Simulation summary

Q: What does PBE give for Zn6STe5 (Cm) (+1% biaxial strain parallel to (010))?
A: The calculated smallest direct gap is 0.691 eV.